Simulation summary

rMS-RPBEl gives a neutral Li interstitial in Ca6GeO8 (Fm-3m) (30-atom cell) a total magnetic moment per cell of 0.966 μB and a highest spin moment of any atom of 0.294 μB. GGA-PBEsol gives a neutral K vacancy defect in CoH₂KO₅P (#31) (40-atom cell) a total magnetic moment per cell of 13 μB and a highest spin moment of any atom of 2.668 μB. r2SCAN meta-GGA gives Se on the Te site (site 3 of 4) in Mo₃Te₈V (#187) (1 in 24) a total magnetic moment per cell of 3 μB and a highest spin moment of any atom of 1.232 μB. GGA-PBEsol predicts that a neutral Br vacancy defect (site 1 of 3) in Br₄CsGa (#62) (24-atom cell) has a total magnetic moment per cell of 1 μB and a highest spin moment of any atom of 0.270 μB. DD-RSH-CAM gives Zn on the Al site in AlHfLiPt (#216) (1 in 8) (remark: doubtful) a total magnetic moment per cell of 1 μB. r2SCAN+D3(BJ)-ATM predicts that Bi on the Mg site (next to 2 S and 2 Te) in Mg₃S₂Te₄Zn₃ (#1) (1 in 9) has a total magnetic moment per cell of 1 μB and a highest spin moment of any atom of 0.307 μB. MS0 predicts that a neutral In antisite on the Ta site in BaInO₅Ta (#15) (32-atom cell) has a total magnetic moment per cell of 2 μB and a highest spin moment of any atom of 0.593 μB. TM gives Ir on the Li site in lithium niobite (LiNbO₂) (5.56% Ir) a total magnetic moment per cell of 1.999 μB and a highest spin moment of any atom of 1.499 μB. AM05 gives a neutral O vacancy defect (next to 2 Hf and 1 Ti) in Hf₂NbO₈Ti (#65) (24-atom cell) a total magnetic moment per cell of 2 μB and a highest spin moment of any atom of 0.695 μB. DFT-LDA predicts that N on the O site (site 3 of 9) in La₃O₉Sc₂Y (#8) (1 in 27) has a total magnetic moment per cell of 1 μB and a highest spin moment of any atom of 0.740 μB. GGA-PBEsol gives Cu on the Ni site in Co₂Fe₂Ga₂IrNi (#115) (1 in 4) (remark: doubtful) a total magnetic moment per cell of 34.76 μB. GGA-PBEsol predicts that Au on the Ti site in cubic perovskite O₃SrTi (12.5% Au) (remark: doubtful) has a total magnetic moment per cell of 0.407 μB and a highest spin moment of any atom of 0.181 μB. GGA-PBEsol predicts that Ti on the I site in CsIO₃ (#31) (1 in 6) (remark: doubtful: it relaxed to a cell whose proportions differ from the given one's by over 8%) has a total magnetic moment per cell of 1 μB and a highest spin moment of any atom of 0.464 μB. TASK gives Cd on the Tl site in Cl₈Hg₂PdTl₂ (#12) (1 in 4) (remark: doubtful) a total magnetic moment per cell of 0.994 μB and a highest spin moment of any atom of 0.471 μB. vdW-DF-cx predicts that a neutral Ba vacancy defect (next to 2 Ge, 3 I and 1 Te) in Ba₄GeI₂Te (#10) (32-atom cell) has a total magnetic moment per cell of 2 μB and a highest spin moment of any atom of 0.229 μB. r2SCAN meta-GGA gives a neutral Rb vacancy defect in F₅Hg₂Rb (#71) (32-atom cell) a total magnetic moment per cell of 1 μB and a highest spin moment of any atom of 0.126 μB. PBEsol+D3(BJ) predicts that Ag on the In site in delafossite CuInO₂ (1 in 7) has a total magnetic moment per cell of 2 μB and a highest spin moment of any atom of 0.461 μB. PBEsol+SOC gives Ti substituting for Bi (next to 6 Te) in Bi2Sb4Se3Te6 (P3m1) (1 in 6) (remark: doubtful: the moment doesn't fit the electron count, so bands are partly filled on this k-mesh) a total magnetic moment per cell of 0.806 μB, a highest spin moment of any atom of 0.524 μB and a largest orbital moment magnitude on any atom of 0.074 μB. DFT-LDA predicts that Ag on the Zn site in N₆Zn (#1) (1 in 4) has a total magnetic moment per cell of 1 μB and a highest spin moment of any atom of 0.286 μB. PBEsol+SOC predicts that a neutral N vacancy (site 3 of 4) in KCN4HO5 (Cc) (24-atom cell) has a total magnetic moment per cell of 1 μB, a highest spin moment of any atom of 0.396 μB and a largest orbital moment magnitude on any atom of 0.001 μB. mTASK predicts that Ir on the In site in WZ InP (1 in 18) (remark: doubtful) has a total magnetic moment per cell of 0.500 μB and a highest spin moment of any atom of 0.234 μB. GGA-PBEsol predicts that a neutral F vacancy defect (next to 2 Mg) in AlF₇MgNa₂ weberite (44-atom cell) has a total magnetic moment per cell of 1 μB and a highest spin moment of any atom of 0.028 μB. SOGGA predicts that Lu on the Gd site in M-GdO₄Ta (1 in 4) has a total magnetic moment per cell of 21 μB and a highest spin moment of any atom of 6.786 μB. GGA-PBEsol gives Ni on the Ta site in M-type LuO₄Ta (1 in 4) a total magnetic moment per cell of 1 μB and a highest spin moment of any atom of 0.305 μB. r2SCAN+D3(BJ) gives N substituting for O in Ra2YOsO6 (Fm-3m) (1 in 18) (remark: not the ground state) a total magnetic moment per cell of 6 μB and a highest spin moment of any atom of 1.550 μB. GGA-PBEsol predicts that Au on the Si site in pyrochlore In₂O₇Si₂ (1 in 8) has a total magnetic moment per cell of 0.999 μB and a highest spin moment of any atom of 0.357 μB. DFT-LDA gives Mn substituting for Si (next to 3 Ge and 1 Sn) in Sn5Ge4Si3 (P3m1) (1 in 9) (remark: doubtful: the moment doesn't fit the electron count, so bands are partly filled on this k-mesh) a total magnetic moment per cell of 3.223 μB and a highest spin moment of any atom of 3.086 μB. DFT-LDA gives Ir on the Cu site in C₂CuN₃ (#63) (1 in 6) (remark: doubtful: the moment doesn't fit the electron count, so bands are partly filled on this k-mesh) a total magnetic moment per cell of 1.875 μB and a highest spin moment of any atom of 1.071 μB. r2SCAN+rVV10 gives a neutral Cs vacancy defect in Cs₂MgPb (#63) (32-atom cell) a total magnetic moment per cell of 1 μB and a highest spin moment of any atom of 0.075 μB. mBEEF predicts that a neutral Na-on-Sn antisite (site 1 of 2) in NaLiSn2Br6 (R3) (30-atom cell) (remark: doubtful: the moment doesn't fit the electron count, so bands are partly filled on this k-mesh) has a total magnetic moment per cell of 0.778 μB and a highest spin moment of any atom of 0.224 μB. r2SCAN meta-GGA gives Co on the Cu site in Cu₄Si₄Y₃ (#12) (1 in 12) (remark: doubtful) a total magnetic moment per cell of 1.78 μB and a highest spin moment of any atom of 1.566 μB. r2SCAN meta-GGA predicts that Ni substituting for Si in Lu2Si2O7 (C2/m) (1 in 6) has a total magnetic moment per cell of 4 μB and a highest spin moment of any atom of 2.112 μB.